Simulation summary

compound & symmetry & system & method & remark & result & experiment \\
\hline
AlCu₂Co & No. 71 & ε_biax = +0.75% in the (001) plane & EAM (force field) & - & energy relative to the unstrained structure 0.927 meV/atom; average of the two in-plane principal stresses (tension taken as positive) 1.530 GPa & - \\
Co3NiC2 & Pm & -1.2% biaxial strain in the (001) plane & PBEsol & - & density of states within about 0.2 eV of the Fermi energy 0.613 states/eV per atom; energy relative to the unstrained structure 2.736 meV/atom; average of the two in-plane principal stresses (tension taken as positive) -4.105 GPa & - \\
Ge₂SbGaTe₅ & No. 156 & P3m1 atomic arrangement with 10% mixed pairs & rev-vdW-DF2 & - & density of states within about 0.4 eV of the Fermi energy 0.349 states/eV per atom; configurational energy relative to the ordered P3m1 structure containing 20% unlike pairs 8.056 meV/atom & - \\
TiHI & No. 194 & - & LDA & doubtful & formation energy from the elements -0.19 eV atom⁻¹ & - \\
GeSb2Te4 & I-4m2 & - & rSCAN & - & V/N 31.9 Å³ per atom & - \\
GaScY₆N₈ & No. 12 & ε_[001] = -1%, uniaxial & PBE & - & m_h* (harmonic average over directions) 0.423 m0; energy relative to the unstrained structure 1.049 meV/atom; uniaxial stress σ (positive in tension) -2.348 GPa & - \\
NiCo₂Si₆ & No. 139 & - & LDA & - & density of states within about 0.2 eV of the Fermi energy 0.259 states/eV per atom & - \\
FeSbAs & No. 31 & ε_biax = +1% in the (001) plane & PBE & - & V/N 18.0 Å³ per atom & - \\
Pb2ZrSnO6 & P4/mmm & - & PBE & - & m_h* (harmonic average over directions) 0.480 m0 & - \\
A-type lanthanum(III) oxide & - & ε_[0001] = +1%, uniaxial & HSE06@PBE & - & calculated E_g 5.82 eV & unstrained La2O3 (hexagonal, P-3m1): band gap = 5.8 eV \\
MoSSe & - & isolated sheet & PBEsol & - & calculated E_g^dir 1.601 eV & - \\
ScAs (scandium arsenide) & No. 194 & starting model isostructural with NiAs & r2SCAN & - & density of states within about 0.2 eV of the Fermi energy 0.127 states/eV per atom; relative energy (rocksalt phase = 0) 82.76 meV/atom & - \\